Computed values

Pt substituting for Al in L12 TiAl3 (space group Pm-3m) (1 in 24) was studied in MS-PBEl, where its average DOS within approximately ±0.4 eV of the Fermi level equals 0.466 states/eV per atom.
Neutral Nb_{i} in triclinic magnesium niobium oxide Mg2Nb2O7 (space group No. 2) (44-atom cell, μi = μi(pure element)) was studied in MACE-MPA-0 (machine-learned potential), where its ΔEf equals 1.96 eV.
rhombohedral neodymium thallium sulfide NdTlS2 (space group No. 166) was studied in HSE, where its net spin moment equals 0.75 μ_B/atom.
The (110) surface of Ca5Mg (space group P4/mmm) (11.1 Å film) was studied in LDA (remark: doubtful), where its average DOS within approximately ±0.2 eV of the Fermi level equals 1.192 states/eV per atom.
rhombohedral Zr-Ir-Ga compound Zr2IrGa3 (space group No. 166) was studied in GGA-PBEsol, where its volume equals 16.4 Å³ per atom.
Within HSE, monoclinic magnesium gold oxide MgAu2O4 (space group No. 15) is found to have a calculated widest gap in the density of states around EF of 3.097 eV and a calculated E_gap (HOMO-LUMO) of 3.097 eV.
Within HSE, rhombohedral barium silver telluride BaAg3Te3 (space group No. 148) is found to have an average DOS within approximately ±0.4 eV of the Fermi level of 0.514 states/eV per atom.
tetragonal radium beryllium phosphide RaBe2P2 (space group No. 139) was studied in GGA-PBEsol, where its frequency of the lowest Γ-point optical mode (negative values denote imaginary frequencies) equals 103.1 cm⁻¹.
rhombohedral Cs-Cu-Bi compound Cs5CuBi2 (space group No. 166) was studied in GGA-PBEsol, where its compression modulus equals 13 GPa.
Within HSE, neutral Va_{C} (next to 3 Al and 3 Ti) in rhombohedral aluminum titanium carbide Al4Ti3C6 (space group No. 166) (52-atom cell, μi = μi(pure element)) (remark: doubtful: it includes the strain energy of another functional's geometry) is found to have a ΔEf of 0.61 eV.
Within r²SCAN, the (11-20) trigonal In2Al2NP3 surface (space group No. 156) (7.7 Å slab) is found to have a calculated band gap Eg of 1.46 eV.
A nanosheet of rhombohedral magnesium platinum oxide MgPt3O8 (space group No. 166) (1L) was studied in MS0, where its WF equals 7.49 eV.
Within GGA-PBEsol, Cd_{Al} in tetragonal barium aluminum oxide Ba3AlO5 (space group No. 140) (sublattice concentration 1/8) is found to have a substitution energy E_sub of 7.52 eV.
The (010) surface of Cu2SiTe3 (space group Fdd2) (18.7 Å film) was studied in HSE, where its conduction band minimum below the vacuum level equals 4.93 eV.
the (10-10) rhombohedral La-Ag-Zn compound LaAg2Zn surface (space group No. 166) (7.9 Å slab) was studied in r²SCAN+D4 (remark: doubtful: the cells may differ in a second way, such as a distortion that only some of them made, so their differences needn't come from the stated change), where its average DOS within approximately ±0.2 eV of the Fermi level equals 0.732 states/eV per atom.
The (100) surface of CoGe (space group Pnma) (5.4 Å film) was studied in HSE (remark: doubtful), where its WF equals 4.74 eV.